With HSE06 with spin-orbit coupling where it matters, at 300 K, we obtain for cadmium pertechnetate in P-3m1, trigonal a density-of-states mass of the holes in HSE06 of 12.07 mₑ.
With HSE06 with spin-orbit coupling where it matters, at 300 K, we obtain for SnGeO₃ in R-3, rhombohedral a density-of-states mass of the holes in HSE06 of 0.63 mₑ.
Calculations on PbGe₂I₆ in R-3, rhombohedral (carriers: holes) with HSE06 with spin-orbit coupling where it matters, at 300 K yield a density-of-states mass of the holes in HSE06 of 1.48 mₑ.
Calculations on Sm₅CsTe₈ in C2/m, monoclinic with HSE06 with spin-orbit coupling where it matters, at 300 K (remark: without spin-orbit coupling) yield a density-of-states mass of the holes in HSE06 of 0.87 mₑ and a density-of-states mass of the electrons in HSE06 of 0.72 mₑ.
With HSE06 with spin-orbit coupling where it matters, at 300 K, we obtain for Cd₄OS₃ in Pmn2₁, orthorhombic a density-of-states mass of the holes in HSE06 of 1.38 mₑ and a density-of-states mass of the electrons in HSE06 of 0.17 mₑ.
Calculations on Sc₂Mg₂LiAsS₄ in C2/m, monoclinic (carriers: holes) with HSE06 with spin-orbit coupling where it matters, at 300 K yield a density-of-states mass of the holes in HSE06 of 0.86 mₑ.
With HSE06 with spin-orbit coupling where it matters, at 300 K, we obtain for ZnAl2SnN4 in Pc a density-of-states mass of the holes in HSE06 of 3.20 mₑ.
Calculations on FeOCl-type zirconium nitride chloride with HSE06 with spin-orbit coupling where it matters, at 300 K yield a density-of-states mass of the holes in HSE06 of 1.59 mₑ.
Calculations on PbSr₃O₄ in Pm-3m, cubic with HSE06 with spin-orbit coupling where it matters, at 300 K yield a density-of-states mass of the holes in HSE06 of 0.14 mₑ.
Calculations on RhSiSe in Pbca, orthorhombic with HSE06 with spin-orbit coupling where it matters, at 300 K yield a density-of-states mass of the holes in HSE06 of 1.62 mₑ.
Calculations on In₂HgO₄ in Fd-3m, cubic (carriers: holes) with HSE06 with spin-orbit coupling where it matters, at 300 K yield a density-of-states mass of the holes in HSE06 of 11.60 mₑ.
Calculations on In2WN4 in Fd-3m with HSE06 with spin-orbit coupling where it matters, at 300 K yield a density-of-states mass of the holes in HSE06 of 1.03 mₑ.